Computed values

According to r2SCAN on HSE06 geometries, the V_Si defect in low quartz (silica) (charge -3, spin 1/2, about C1 symmetry, nucleus: Si with 4 O at 1.61 to 1.62 Å, part of the defect, 3.88 Å from the atom with the most spin) (remark: HSE06, which gave the structure, may spread the hole too far) has a site spin magnetisation (Voronoi-cell integration) of 0.000 electrons. According to DFT (r2SCAN), an O atom (neighbours Ga at 1.89 Å (which has 4 O), Zn at 2.05 Å (3 O), In at 2.18 Å (6 O), Zn at 2.23 Å (4 O); 3.64 Å from the defect) at an O vacancy holding one H (charge +1; as H on metal; the missing O was bonded to 2 Ga and 1 Zn; nearest metals Ga at 1.8 Å, Zn at 2.0 Å, Ga at 2.8 Å, Zn at 3.2 Å and In at 3.3 Å) in amorphous InGaZnO4 (remark: such values missed their lab check; a learned potential made the glass) has a C_Q(¹⁷O) of 2.33 MHz and a quadrupolar asymmetry of 0.86. According to HSE06-D3(BJ)//r2SCAN+rVV10, the reaction HfBr3* + Cl* → Hf vacancy + HfClBr3(g) at a top Hf atom (originally bonded to 4 O and 3 Cl) on chlorinated monoclinic HfO2(-111), with 9.2 Cl per nm² (1.31 nm² cell) (remark: not checked against measurements; includes the strain of a crowded layer; may include a rearrangement of the surface) has an E_des(etch product) of 1.87 eV.